Simulation summary

Task: estimate the r2SCAN on HSE06 geometries result for a substitutional aluminum impurity at the hafnium site paired with a substitutional aluminum impurity at the hafnium site in ferroelectric orthorhombic hafnium oxide (charge -1, spin 1/2, about C1 symmetry, nucleus: Hf with 7 O at 2.03 to 2.30 Å, 2.2 Å from the atom with the most spin) (remark: this charge is never the stable one; the electron may be partly the host's own).
Answer: Voronoi atomic spin population ρ -0.007 electrons